Simulation summary

We ran B2GP-PLYP-D3(BJ)//ωB97X-D3(BJ) on the gas-phase dissociative electron attachment e⁻ + AlMeBr2 → AlMeBr + Br⁻ (remark: not checked against measurements) and found that its minimum energy thermochemically required for the reaction at 0 K is 1.10 eV.